Calculations on ordered Ta0.5Nb0.5Au4 [Cmmm] with SCAN (remark: doubtful: it includes the strain energy of another functional's geometry) yield a mixing energy relative to TaAu4 and NbAu4 in the I4/mmm structure of -1.338 meV/atom.